Calculated properties

1. (0001)-oriented α-Al2O3 with a hydroxylated surface (15.3 bridging OH sites/nm²), band of the bend of OH bonded to two Al (the 3rd highest in wavenumber of 3 such; one mode per cell) at the reacting site before the step O-H* + HfI4 → O-HfI3* + HI, slab model with a cell area of 1.4 nm²: rev-vdW-DF2 (remark: not checked against measurements; less sure, as it couples to atoms that were held) IIR per cell (E ⊥ surface) 2.6 km/mol
2. aluminum (Fm-3m), zirconium replacing aluminum at the intrinsic stacking fault on the (111) plane: r2SCAN (VASP) relaxation volume at a bulk-like site far from the fault plane 9.3 Å^3
3. stack of α-In2Se3 (fourfold side down), α-In2Se3 (fourfold side down) and α-In2Se3 (fourfold side up) (bottom to top) in AbBcA CaAbC BaCcB stacking, sites labeled bottom to top, uppercase for anions and lowercase for cations: rev-vdW-DF2 with spin-orbit coupling (remark: not checked against measurements; rough, as the gap is nearly or fully closed) layer-projected weight of the conduction band minimum (CBM) on layer 2 from the bottom 58 %, layer-projected weight of the conduction band minimum (CBM) on layer 3 from the bottom 36 %
4. a-In–Ga–Zn–O with cation ratio In:Ga:Zn = 1:1:4, O atom (bonded to 3 Zn at 1.87 to 1.96 Å), undefected host, quenched structure no. 2: HSE06 on r2SCAN geometries (remark: such values missed their lab check; a learned potential made the glass) electric quadrupole coupling constant C_Q of the O-17 nucleus 3.35 MHz
5. *CH2NH2 → *CHNH2 + *H over Ni(111): rev-vdW-DF2 C-H separation at the saddle point for the dissociating bond 1.71 Å, absolute value of the transition-state imaginary frequency, frozen slab 821 cm^-1, net Bader charge of the adsorbate at the transition state -0.22 e, zero-point vibrational energy correction to the forward reaction barrier -0.16 eV
6. ZnO (hexagonal, P63mc) with 2.78% La occupancy on the Zn site (1.2×10²¹ cm⁻³), neutral dopants in a periodic supercell, undoped r2SCAN lattice parameters, without SOC: TASK on r2SCAN geometries (remark: not checked against measurements) calculated bandgap of the undoped material 2.069 eV
7. L12 Mg3In, r2SCAN-relaxed structure: r²SCAN average carrier speed at the Fermi level 12.0 ×10⁵ m/s
8. SiCl2 adsorbed on the Si-terminated TiSi(210) surface (b < c < a): detailed balance with unit sticking on RPBE//rev-vdW-DF2 (remark: the same calculation in rev-vdW-DF2 missed its lab check on binding energies) log10 k_des(200 °C) in s⁻¹ 2.3, log10 k_des(300 °C) in s⁻¹ 4.8, log10 k_des(400 °C) in s⁻¹ 6.5
9. aminated monoclinic HfO2(001) with 3.8 × 10¹⁴ cm⁻² bridging NH2 and 3.8 × 10¹⁴ cm⁻² bridging OH, adsorbed product of the step N-H* + HfCl4 → N-HfCl3* + HCl, coverage = 0.95/nm2: r2SCAN on r2SCAN+rVV10 geometries (remark: the surface is metastable, as it has a lower form; the product may have lower forms) change in vacuum level on adsorption (after minus before) 1.44 eV
10. H interstitial in low-density amorphous InGaZnO4 (5.24 g/cm³), Δμ = 0 relative to ½H2, EF = CBM, sample 7 with 168 atoms: DD-PBE0 (remark: a learned potential made the glass; not checked against measurements; includes a lasting rearrangement of the glass) lowest formation energy over all sites for a hydroxyl next to two trapped electrons at charge -1 -1.37 eV
11. reaction Mo(acac)3(g) + 15/4 CH3OH(g) → Mo(s) + 39/4 CO(g) + 9 CH4(g), acac: acetylacetonate: RPBE//rev-vdW-DF2 (remark: this method missed its lab check, putting depositions too far uphill) electronic contribution to the reaction energy 3.36 eV, Gibbs reaction energy at 200 °C, all gases at 1 bar each -7.72 eV, Gibbs reaction energy at 300 °C, all gases at 1 bar each -9.76 eV, Gibbs reaction energy at 400 °C, all gases at 1 bar each -11.77 eV
12. one H atom on free-standing monolayer h-BN with a divacancy: r2SCAN+rVV10 (remark: not checked against measurements; roughly relaxed, and needn't be a minimum or a saddle) energy relative to the free atom (held at the neck of the widest channel) -2.90 eV
13. bare rutile TiO2(110), etch step PF3(g) → F (on 1 Ti) + PF2 (on 1 O and 1 Ti) (PF3 breaking its P-F bond), 1.15 nm² cell: transition-state theory on ωB97M-V//r2SCAN+rVV10 (remark: not checked against measurements; sensitive to the slab's thickness) log10 of the rate per empty site in s⁻¹ for gas-phase reactant at 1 Torr crossing the barrier at 25 °C -5.4, log10 of the rate per empty site in s⁻¹ for gas-phase reactant at 1 Torr crossing the barrier at 250 °C -2.6, log10 of the rate per empty site in s⁻¹ for gas-phase reactant at 1 Torr crossing the barrier at 600 °C -0.9, log10 k (k in s⁻¹) at 25 °C, starting from the adsorbed state -4.8, log10 k (k in s⁻¹) at 250 °C, starting from the adsorbed state 2.5, log10 k (k in s⁻¹) at 600 °C, starting from the adsorbed state 6.4
14. beta-MoNi4, r2SCAN-relaxed structure: r2SCAN+SOC + Boltzmann transport with a constant mean free path (remark: the same calculation in r2SCAN missed its lab check) ordinary RH (B ∥ a, B → 0, 295 K) 0.424 ×10⁻¹⁰ m³/C, weak-field ordinary Hall constant at 295 K for a c-axis field (positive if hole-like) 1.71 ×10⁻¹⁰ m³/C, low-field ordinary Hall constant at 295 K, averaged over field directions (positive if hole-like) 0.854 ×10⁻¹⁰ m³/C
15. the reaction 2 Ni(acac)2(g) + 8 Al(CH3)2Cl(g) → Ni2Al3(s) + 4 Al(acac)Cl2(g) + Al(CH3)3(g) + 13 CH3(g), acac: acetylacetonate: r2SCAN+rVV10//rev-vdW-DF2 (remark: this method missed its lab check, putting depositions too far uphill) electronic contribution to the reaction energy 9.17 eV, Gibbs reaction energy at 200 °C, all gases at 1 bar each 3.62 eV, Gibbs reaction energy at 300 °C, all gases at 1 bar each 2.68 eV, Gibbs reaction energy at 400 °C, all gases at 1 bar each 1.76 eV
16. rhombohedral LAO, hydrogen interstitial defect, charge state +1: r²SCAN q_Bader(Al) for one atom 3.4 Å from the defect center 2.52 e, q_Bader(O) for one atom 3.6 Å from the defect center -1.56 e, q_Bader(O) for one atom 4.8 Å from the defect center -1.54 e
17. the gas-phase ion-pair formation e⁻ + InCl3(CO) → InCl3⁻ + CO⁺ + e⁻: ωB97M-V//ωB97X-D3(BJ) (remark: not checked against measurements) Eth (thermochemical, 0 K) 12.13 eV
18. substrate-free ZrO2 film 6 cation layers thick, cut parallel to the (100) plane of the monoclinic P21/c crystal, O adatoms bound as peroxide, 2 per 28 Å² on each surface: one-shot HSE06 on r2SCAN+rVV10 orbitals and geometries (remark: not checked against measurements; the k-mesh can miss a band edge) average ionization potential of the two surfaces 8.69 eV, E_vac − E_CBM averaged over both faces 4.37 eV, calculated energy gap (counting any surface states) 4.3 eV
19. α-cristobalite SiO2(101) with 4.9 F per nm², Si atom (bonded to N and 3 C) of intact adsorbed SiMe3(NMe2), coverage 0.61 per nm²: r2SCAN ΔSCF on r2SCAN+rVV10 geometries (remark: its lab check passed, but had no case like this) Si 2p3/2 binding energy (referenced to the vacuum level of the adsorbate-free surface, calibrated to one measured line) 107.17 eV, ΔBE(Si 2p3/2) vs. the substrate peak -2.61 eV, Si 2p3/2 BE shift from the substrate line (initial-state part only) -2.07 eV, final-state contribution to the Si 2p3/2 core-level shift relative to the substrate peak -0.54 eV
20. amorphous Si3N4 with 4.3 NH2 and 4.3 NH per nm², reaction [C2H3O2]* + HfCp(NMe2)3 → NMe2* + [C2H3O2]Hf(C5H5)(NMe2)2 (HfCp(NMe2)3 = (cyclopentadienyl)tris(dimethylamido)hafnium) at a full inhibitor layer of acetic acid (bound by AcOH + NH2* → C2H3O2* + NH3; 4.3 per nm²), less one molecule per cell,, 1.16 nm² cell, gas at 10 Pa: transition-state theory on HSE06-D3(BJ)//r2SCAN+rVV10 (remark: not checked against measurements; from a constrained structure, not a true saddle; its edge-sharing tetrahedra may be unusually reactive; one patch of a glass that a learned potential made; the slab has a lower form; with estimated vibrations) log k (base 10, k in s⁻¹) for the surface reaction from the adsorbed state at 250 °C -6.7
21. rutile TiO2 with 2 Al for Ti and 1 O vacancy in 8 formula units, lowest arrangement found, (101) film clamped to the lattice of SnO2, space group P1, the ideal rutile cell's axes, single domain at 0 K and fixed strain: LDA (remark: the same calculation in r2SCAN+rVV10 missed its lab check; the cell is polar, so this may be a frozen ferroelectric's response; undoped rutile TiO2 comes out much too soft) average static dielectric constant 64.4, static dielectric constant εs normal to the film plane 75.6, static εr (E ∥ a) 35.7, b-axis static k value 39.0, static dielectric constant along c 118
22. gaseous SiMe2(vinyl), name: dimethyl(vinyl)silicon: ωB97M-V without VV10//ωB97X-D3(BJ) (remark: not checked against measurements) electronic contribution to the mean static polarizability 12.9 Å^3
23. an O vacancy in a stack of amorphous HfO2 between Ti3AlC(001) electrodes, 5.3 Å from the electrode's outer plane at interface 2, in the amorphous HfO2, at a site bonded to 4 Hf, 7.2×10¹³ per cm²: r²SCAN (remark: one site in one model; the oxide holds a little charge at the Fermi level) charge state of the defect when the electrode sets the Fermi level 0.00 e
24. gas-phase reaction Ru(CH2CHCHCH2)(CO)3 → Ru(CO)3 + CH2CHCHCH2: r2SCAN-D4//PBE0-D3(BJ) (remark: not checked against measurements) molar reaction enthalpy at 298 K 270.3 kJ/mol
25. amorphous In-Ga oxide (In:Ga = 3:1), O atom (bonded to 3 Ga; 3.65 Å from the defect) at an O vacancy holding two H (charge 0; as two H on metals; the missing O was bonded to 2 In and 2 Ga; nearest metals Ga at 2.1 Å, In at 2.1 Å, Ga at 2.2 Å, In at 2.5 Å and Ga at 3.3 Å): r²SCAN (remark: not checked against measurements; a learned potential made the glass; with the core hole its sign may differ) initial-state O 1s core-level binding energy shift relative to the O average in the defect-free film 0.79 eV, O 1s BE shift (initial state only, same atom, defective minus pristine) 0.01 eV
26. aqueous cleavage of the Sn-O bond of Sn(CH3)(OH)2-OSn(OH)2CH3 (a cluster model of a tin-oxo resist) by acetic acid, 3 additional explicit water molecules, 1 M etchant, pathway in which the metal first binds the incoming group: r2SCAN-D4/SMD//B3LYP-D4 (remark: this method missed its lab check; the change with temperature is unreliable; rough, as its top isn't a saddle; the metal has fewer neighbors than in many solids, so may react far more easily than its film; the metal may hold too few waters; ωB97M-V's barriers on metals are below measured ones; forms with a further bridge, which can be much lower, were left out) decadic logarithm of the Eyring–Polanyi rate per bond in s⁻¹ at 80 °C with etchant at 1 mol dm⁻³ 9.4
27. amorphous hydrogenated silicon carbonitride (a-SiCN:H) containing 39 at.% hydrogen (Si36N22C28H54 model), reaction Si-H + H2O → Si-OH + H2 of one molecule with one Si-H bond, one site selected for low TS energy, d(Si–H) = 1.5 Å, attacked Si with 1 H, 1 N and 2 C neighbors, leaving H with 1 Si: r2SCAN+rVV10 (remark: not checked against measurements; the glass is a bond-switching model) energy of the pre-reaction complex relative to the gas-phase molecule and the bare glass -0.47 eV
28. aqueous Si-C bond breaking with water as the reactant (Si(OH)3-C(SiH3)3 cluster for SiC or SiCO), alternative associative route rather than the lowest found, in neat water with 3 additional explicit waters: PBE0-D3(BJ)/SMD//B3LYP-D4 (remark: this method missed its lab check) Gibbs energy of activation at 25 °C taken as the largest increase from the reactants or any preceding minimum 120.2 kJ/mol
29. otherwise clean GaN(10-10), reaction C2H5* + H* → C2H6(g) (recombinative desorption) at two bonded surface atoms (Ga-C2H5 and N-H), 1.32 nm² cell: transition-state theory on r2SCAN+rVV10 (remark: this method missed its lab check on barriers) log10 of the rate coefficient for crossing the barrier, in s⁻¹, at 700 °C 1.6, log10 of the rate coefficient for crossing the barrier, in s⁻¹, at 900 °C 3.6, log10 of the rate coefficient for crossing the barrier, in s⁻¹, at 1100 °C 5.1
30. reaction Al(N(CH3)2)(Cp)* → Al(Cp)* + N(CH3)2* on Al-terminated RuAl(100): harmonic transition-state theory on RPBE//rev-vdW-DF2 log10(k1/s⁻¹), forward step, T = 200 °C 8.9, log10(k1/s⁻¹), forward step, T = 300 °C 9.9, log10(k1/s⁻¹), forward step, T = 400 °C 10.7, log10 of the reverse reaction rate per site in s⁻¹ at unit coverages and 300 °C 11.8
31. bare W(110), surface W atom (bonded to 10 W, and to 2 C and N of the adsorbate; level with the adsorbate-free surface's top heavy atom) beside intact adsorbed imidazole, coverage 0.88 per nm²: r2SCAN ΔSCF on r2SCAN+rVV10 geometries (remark: its lab check passed, but had no case like this) EB(W 4f7/2) (EF = 0, calibrated to one experimental line) 31.11 eV, ΔBE(W 4f7/2) vs. the substrate peak -0.28 eV, W 4f7/2 BE shift from the substrate line (initial-state part only) -0.25 eV, final-state contribution to the W 4f7/2 core-level shift relative to the substrate peak -0.03 eV
32. an isolated pair of neutral Al and Cd atoms, lowest electronic state found, classical scattering by the repulsive part of the potential, by centre-of-mass energy: scalar-relativistic MP2 (remark: not checked against measurements) momentum transfer cross-section σmt at a collision energy of 100 eV 3.73 Å², momentum transfer cross-section σmt at a collision energy of 300 eV 2.29 Å², momentum transfer cross-section σmt at a collision energy of 1000 eV 1.14 Å², momentum transfer cross-section σmt at a collision energy of 3000 eV 0.543 Å²